DFT results

With PBE, we obtain for ordered Sn0.5Si0.5C (P3m1) a frequency of the lowest Γ-point optical mode (negative values denote imaginary frequencies) of 82.64 1/cm and an orientationally averaged electronic relative permittivity ε_r,∞ of 8.440.

Calculations on Nb1 Si4 W1 (C2/m) with PET-MAD-S 1.6 (machine-learned potential) yield a frequency of the lowest Γ-point optical mode (negative values denote imaginary frequencies) of 178.7 1/cm.

Calculations on B1 C2 P1 (P2221) with PBEsol yield a frequency of the lowest Γ-point optical mode (negative values denote imaginary frequencies) of 373.7 1/cm.

With rVV10, we obtain for Bi2 Ge1 Te4 (R3m) a frequency of the lowest Γ-point optical mode (negative values denote imaginary frequencies) of 32.84 1/cm.

With PBEsol, we obtain for C2 Si1 Zr1 (R3m) a frequency of the lowest Γ-point optical mode (negative values denote imaginary frequencies) of 128.4 1/cm.

With PET-OMat-S (machine-learned potential), we obtain for Ga1 In2 Sb3 (I-4m2) a frequency of the lowest Γ-point optical mode (negative values denote imaginary frequencies) of 36.05 1/cm.

Calculations on ordered Si1.5Ge0.5C (I-4m2) with PET-OMAD-S (machine-learned potential) yield a frequency of the lowest Γ-point optical mode (negative values denote imaginary frequencies) of 144.1 1/cm.

Calculations on Al3 As2 Y2 (C2/m) with PET-MAD-S 1.6 (machine-learned potential) yield a frequency of the lowest Γ-point optical mode (negative values denote imaginary frequencies) of 85.65 1/cm.

Calculations on Al6P3As2Sb (C2) with SevenNet-0 (machine-learned potential) yield a frequency of the lowest Γ-point optical mode (negative values denote imaginary frequencies) of 93.13 1/cm.

Calculations on C1 Mo1 Ti1 (P3m1) with PET-OMAD-S (machine-learned potential) yield a frequency of the lowest Γ-point optical mode (negative values denote imaginary frequencies) of 185.8 1/cm.

Calculations on Au2 Br3 Cl3 Cs2 (Fmm2) with PET-OMAD-S (machine-learned potential) yield a frequency of the lowest Γ-point optical mode (negative values denote imaginary frequencies) of 17.84 1/cm.

Calculations on Co2 Fe1 Mn1 (Imm2) with MEAM (force field) yield a frequency of the lowest Γ-point optical mode (negative values denote imaginary frequencies) of 73.24 1/cm.